Calculated properties

Crystal  Case  Theory  Remark  Result
reaction [PtCl(OH)3(H2O)2](aq) ⇌ [PtCl(OH)4(H2O)]⁻(aq) + H⁺(aq)  -  DLPNO-CCSD(T)/CBS//B3LYP-D4 plus ωB97M-V/SMD solvation with no outer waters and a literature proton hydration energy  the same calculation in ωB97M-V/SMD missed its lab check; the method's mean absolute error on like measurements is 4.4 log units  pK_a at 25 °C 4.7
polar orthorhombic (Pca21) ZrO2 with Sr on 3.12% of the cation sites and W on 3.12% of the cation sites  stress-free, one quasi-random Zr30SrWO64 cell, single domain, axis 1 the long one and 3 along the polarization as counted from fluorite  LDA  not checked against measurements  stiffness matrix element C44 83 GPa; stiffness matrix element C55 88 GPa; stiffness matrix element C66 123 GPa